crystal & space group & system & theory & remark & result \\
\hline
tetragonal Pt$_{3}$Cu$_{4}$ & #139 & - & BEEF-vdW & - & density of electronic states g(E) within roughly 0.2 eV on either side of the Fermi level 0.574 states/eV per atom \\
tetragonal ZrPd$_{14}$Au & #123 & neutral Pd vacancy (VPd) (site 1 of 5), 32-atom supercell, elemental reference states & r²SCAN & - & formation enthalpy 1.70 eV \\
tetragonal Pd$_{6}$CuGa & #123 & - & HSE & - & density of electronic states g(E) within roughly 0.4 eV on either side of the Fermi level 0.653 states/eV per atom \\
monoclinic Si$_{2}$CGe & #12 & (010) facet, film thickness 5.3 Å & GGA-PBEsol & - & average nearest-neighbour interatomic distance 1.929 angstrom; separation of the film's two opposite outermost atomic planes 4.495 angstrom; closest atom–atom distance 1.339 angstrom \\
orthorhombic HfNbTi$_{2}$O$_{8}$ & #25 & neutral Ti vacancy (VTi) (site 2 of 2), 24-atom supercell, elemental reference states & MACE-MPA-0 (machine-learned potential) & - & formation enthalpy 9.25 eV \\
tetragonal FeCoPtNi & #119 & - & r²SCAN & - & cell parameter a 3.708 angstrom; c-axis lattice parameter 7.149 angstrom; crystallographic density D$_{x}$ 12.45 g/cm3; average nearest-neighbour interatomic distance 2.575 angstrom; closest atom–atom distance 2.575 angstrom \\
WInO4 & P21/c & (001) surface, 10.6 Å film & MS1 & doubtful: it includes the strain energy of another functional's geometry & surface formation energy 0.40 J/m² \\
MnFe2ZnN & P4/mmm & neutral Fe-on-Zn antisite, 30-atom cell & r²SCAN & - & average outward relaxation of the first-neighbor shell around the defect -0.023 angstrom; largest displacement of a host atom 0.042 angstrom \\
rhombohedral CdAl$_{4}$Sb$_{4}$S & #160 & - & r²SCAN & - & orientationally averaged effective hole mass (harmonic average) 0.230 mₑ \\
tetragonal V$_{4}$Mo$_{5}$ & #139 & (100) facet, film thickness 9.1 Å & GGA-PBEsol & - & density of electronic states g(E) within roughly 0.2 eV on either side of the Fermi level 1.445 states/eV per atom \\
trigonal Ca$_{2}$Ag$_{6}$Zn & #164 & - & GGA-PBEsol & - & volume per atom 19.9 Å³ per atom \\
SrCuMnTe3 & P21/m & - & HSE & - & density of electronic states g(E) within roughly 0.4 eV on either side of the Fermi level 0.402 states/eV per atom; electron spin polarization in an energy window around E$_{F}$ 70.95 %; maximum local spin moment 4.494 Bohr magnetons \\
monoclinic Hf$_{2}$Zr$_{3}$C$_{5}$ & #12 & O incorporated on the C sublattice (OC) (next to 4 Hf and 2 Zr), sublattice concentration 1/15 & GGA-PBEsol & - & density of electronic states g(E) within roughly 0.4 eV on either side of the Fermi level 0.168 states/eV per atom \\
cubic CaLa$_{2}$O$_{4}$ & #227 & neutral La vacancy (VLa), simulation box of 28 atoms & HSE & - & computed largest gap near E$_{F}$ 2.722 eV; computed energy gap between occupied and unoccupied states 0.360 eV; total magnetization of the cell 3 Bohr magnetons; maximum local spin moment 0.525 Bohr magnetons \\
La2AuAl7 & P4mm & neutral La vacancy (next to 16 Al), 40-atom cell, from the pure elements & HSE & doubtful: it includes the strain energy of another functional's geometry & formation enthalpy 3.82 eV \\
tetragonal Fr$_{2}$SnI$_{4}$ & #139 & (100) facet, film thickness 9.2 Å & HISS & - & computed E$_{g}$^dir 1.947 eV \\
tetragonal SrMg$_{2}$Sn$_{2}$ & #129 & (100) facet, film thickness 7.1 Å & HSE & - & E$_{vac}$ − E$_{CBM}$ 2.81 eV \\
tetragonal Pt$_{8}$Ag & #139 & neutral interstitial B atom ($\mathrm{B_{i}}$), simulation box of 27 atoms & vdW-DF3-opt2 & - & density of electronic states g(E) within roughly 0.4 eV on either side of the Fermi level 1.036 states/eV per atom \\
orthorhombic EuHfS$_{3}$ & #62 & (001) facet, film thickness 12.9 Å & HSE & - & maximum local spin moment 6.908 Bohr magnetons \\
Nb3Ir4Zn & P4/mmm & (110) surface, 4.0 Å film & HSE12 & - & density of electronic states g(E) within roughly 0.2 eV on either side of the Fermi level 0.476 states/eV per atom \\
orthorhombic Zr$_{2}$Zn$_{3}$In$_{3}$ & #47 & Hf incorporated on the Zr sublattice (HfZr), sublattice concentration 1/8 & DFT-LDA & doubtful: it includes the strain energy of another functional's geometry & energy of substitution 0.48 eV \\
CdO & Fm-3m & - & TASK & doubtful: the average over energy may be far from the value at the Fermi level itself, and can even change the other way & density of electronic states g(E) within roughly 0.4 eV on either side of the Fermi level 0.034 states/eV per atom \\
tetragonal K$_{4}$InBr$_{5}$ & #87 & - & PBEsol+D3 & - & orientationally averaged effective hole mass (harmonic average) 0.777 mₑ \\
tetragonal NaTaN$_{2}$ & #122 & neutral native Ta interstitial ($\mathrm{Ta_{i}}$), simulation box of 32 atoms & revPBE0 & - & computed largest gap near E$_{F}$ 1.436 eV; computed energy gap between occupied and unoccupied states 1.010 eV; total magnetization of the cell 1 Bohr magnetons; maximum local spin moment 0.134 Bohr magnetons \\
Cu3Au-type Pt$_{3}$In & - & Nb incorporated on the In sublattice (NbIn), sublattice concentration 1/8 & r²SCAN & doubtful & energy of substitution -1.91 eV \\
monoclinic Rb$_{2}$OsF$_{2}$Cl$_{4}$ & #12 & - & SOGGA11 & - & maximum local spin moment 1.391 Bohr magnetons \\
tetragonal ScRu$_{2}$Ge$_{2}$ & #139 & - & LAK & - & density of electronic states g(E) within roughly 0.4 eV on either side of the Fermi level 0.509 states/eV per atom \\
tetragonal GeSiO$_{4}$ & #113 & neutral Si vacancy (VSi), simulation box of 24 atoms & PBEsol+D3 & doubtful: the moment doesn't fit the electron count, so bands are partly filled on this k-mesh & total magnetization of the cell 3.645 Bohr magnetons; maximum local spin moment 0.379 Bohr magnetons \\
stannite copper zinc germanium sulfide & #121 & Bi incorporated on the Cu sublattice (BiCu), sublattice concentration 1/10 & r²SCAN & - & cell parameter a 5.342 angstrom; c-axis lattice parameter 10.89 angstrom; average distance from the dopant site to its 4 nearest neighbors 2.693 angstrom; change in cell volume per atom 4.920 % \\
tetragonal Mg$_{3}$La$_{4}$Sc & #123 & - & PET-OMat-S (machine-learned potential) & - & compression modulus 33 GPa \\
Ba2SnGe & P21/m & neutral Ge vacancy, 32-atom cell, from the pure elements & BEEF-vdW & doubtful: it includes the strain energy of another functional's geometry & formation enthalpy 1.59 eV \\
orthorhombic Ca$_{3}$PClIBr & #47 & - & r2SCANh & - & computed band-gap energy 2.34 eV \\